Calculated properties

a-InGaZnO$_{4}$ (low density, 4.75 g/cc), O atom (bonded to 2 In and 2 Zn; 3.29 Å from the defect) at interstitial H (charge -1; as a hydroxyl; nearest metals Ga at 2.4 Å, Zn at 2.5 Å, In at 2.5 Å, Zn at 3.0 Å and In at 3.0 Å)
functional: HSE06 on r2SCAN geometries
remark: such values missed their lab check; a learned potential made the glass; it may ionize in a larger cell; metals trap two of the electrons, and in HSE06 such forms are almost never as stable as charge +1
oxygen-17 quadrupolar coupling C_Q: 2.98 MHz